{"compound": "HfO2:Gd,Ti (P21/c monoclinic), Gd on 6.25% and Ti on 3.12% of cation sites, compensating vacancies on 1.56% of O sites", "system": "stress-free, one quasi-random Hf29Gd2TiO63 cell", "method": "DFT-PBEsol", "remark": "not checked against measurements", "shortest pseudocubic lattice parameter [Å]": 5.128, "intermediate pseudocubic lattice parameter [Å]": 5.187, "longest pseudocubic lattice constant [Å]": 5.281}
{"compound": "N on O's site in amorphous InGaZnO4", "system": "at an O site originally bonded to Zn at 1.91 Å, In at 2.09 Å, In at 2.18 Å, In at 2.27 Å", "method": "HSE06 (relaxed in HSE06)", "remark": "a learned potential made the glass; not checked against measurements, and a related check on crystals missed; one site in one model", "effective electron correlation energy (U) [eV]": 0.53}
{"compound": "aqueous cleavage of the Si-H bond of Si(SiH3)(CH3)(OH)-H (a cluster model of silicon with carbon) by HF", "system": "3 further explicit waters, etchant at 1 mol/L, associative path", "method": "DLPNO-CCSD(T)/CBS//B3LYP-D4 plus ωB97M-V/SMD solvation", "remark": "this method missed its lab check; in ωB97M-V/SMD it lies below a neighboring minimum, so is no barrier from that side", "G(TS1) − ΣG(isolated reactants) at 25 °C (Si–F bond formation and 2 H transfers) [kJ/mol]": 84.1}
{"compound": "Cu at the Rh(111)/TiN(111) coincidence interface with N-terminated TiN", "system": "one solute atom per 1.00 nm², matched at 16:13 surface cells, rotated by 13.9°, TiN strained by -0.4% and -0.4%", "method": "DFT-PBEsol", "remark": "not checked against measurements; an idealized interface, with no sites tried inside the TiN", "minimum segregation energy over all sites, relative to a substitutional site in bulk Rh (negative if bound) [eV]": -0.49}
{"compound": "HfO2, polar orthorhombic phase (Pca21)", "system": "(111) film at -2% biaxial strain, single domain, axis 1 the long one and 3 along the polarization as counted from fluorite", "method": "DFT-PBEsol", "remark": "not checked against measurements", "stiffness coefficient C44 [GPa]": 95, "stiffness coefficient C55 [GPa]": 102, "stiffness coefficient C66 [GPa]": 144}
{"compound": "amorphous In-Ga oxide (In:Ga = 3:1)", "system": "O atom (bonded to 4 In at 2.04 to 2.30 Å), defect-free, quenched sample 4", "method": "DFT-r2SCAN", "remark": "such values missed their lab check; a learned potential made the glass", "C_Q (e²qQ/h) of ¹⁷O [MHz]": -2.95, "asymmetry η_Q of the quadrupole coupling tensor": 0.33}
{"compound": "amorphous multicomponent oxide with In, Ga and Zn cations in a mole ratio of 4:1:1", "system": "O atom (bonded to 3 In and 1 Ga at 1.84 to 2.46 Å), defect-free, quenched sample 2", "method": "LAK on r2SCAN geometries", "remark": "such values missed their lab check; a learned potential made the glass", "C_Q (e²qQ/h) of ¹⁷O [MHz]": 1.51}
{"compound": "FSG dielectric (SiOF) with [F] = 7 at.% (Si36F8O68)", "system": "reaction Si-O + H2O → Si-OH + H-O of one molecule with one Si-O bond, at one 1.63 Å bond picked as typical, with the attacked Si bonded to 4 O, and the leaving O to 2 Si at an angle of 130° to the bond", "method": "transition-state theory on r2SCAN+rVV10", "remark": "not checked against measurements; the glass is a bond-switching model; no tunnelling or back reaction", "log10 prefactor (s⁻¹, incl. ZPE term, 25 °C)": 14.7, "decadic logarithm of the rate coefficient in s⁻¹ for a molecule in the site neighbouring the bond at 400 °C": 5.6, "log10 of the reaction rate per bond in s⁻¹ at 400 °C, in equilibrium with the gas at 1 bar": -5.3, "log10 prefactor (s⁻¹, incl. ZPE term, 400 °C)": 13.6, "decadic logarithm of the rate coefficient in s⁻¹ for a molecule in the site neighbouring the bond at 900 °C": 8.6, "log10 of the reaction rate per bond in s⁻¹ at 900 °C, in equilibrium with the gas at 1 bar": -0.9}